Task: estimate the r2SCAN+rVV10 result for the (1-11) surface of In7SnCAs7S32 in P1 (remark: may be polar).
Answer: E$_{surf}$ 0.48 J m⁻²

Task: estimate the DFT (PBEsol) result for Hf$_5$Os$_6$Ga$_2$ in I4/mmm.
Answer: formation energy per atom -0.55 eV/atom

Q: What does r2SCAN meta-GGA give for the NiPtGe$_3$ (0001) surface in P$\bar{3}$m1?
A: The adsorption energy of intact H$_2$S (r²SCAN) is -0.19 eV.

Task: estimate the HSE06 hybrid DFT result for VS$_2$ in P$\bar{6}$2c.
Answer: computed bandgap energy 0.82 eV

Q: What does r2SCAN meta-GGA give for Ca$_2$PbZrSi$_2$O$_{10}$ in P$\bar{1}$?
A: The bulk modulus is 116 GPa.

Task: estimate the r2SCAN+rVV10 result for BaSe$_2$ in I4/mcm.
Answer: crystallographic density D$_x$ 5.25 g/cm3, ΔE vs. competing phases 12 meV/atom and cohesive energy E$_c$ 4.17 eV/atom
In the lab, BaSe2 (ThC2 type, C2/c) shows a density of 4.94 g/cm³ (X-ray diffraction).

Task: estimate the r2SCAN+rVV10 result for GdHg$_7$Zn$_8$PSe$_8$S$_7$ in Cm (remark: the magnetic order is undecided).
Answer: net spin moment 0.22 μ_B/atom

Q: What does HSE06 hybrid DFT give for CuVMoS$_4$ in P2$_1$/c?
A: The computed bandgap energy is 0.85 eV.